| Compound | Space group | Case | Functional | Combined contribution of all nitrogen atoms to the net spin magnetisation [electrons] | Combined contribution of all silicon atoms to the net spin magnetisation [electrons] | Combined contribution of all yttrium atoms to the net spin magnetisation [electrons] |
|---|---|---|---|---|---|---|
| β-Si3N4 | P63/m, No. 176 | Y atom occupying a Si lattice site, charge 0, spin 1/2, about Cs symmetry | PBEsol on HSE06 geometries | 0.99 | 0.01 | 0.00 |